Computed values

Compound	Space group	Theory	E_form [eV/atom]
Ca2PSb2	Immm	HSE06	-0.8